* Ca4TiSn3Si4O20 [P-1]: r2SCAN stiffness matrix element C44 83.5 GPa, stiffness matrix element C55 66.6 GPa, stiffness matrix element C66 78.2 GPa, stiffness matrix element C14 -5.9 GPa, stiffness matrix element C15 36.1 GPa, stiffness matrix element C16 23.0 GPa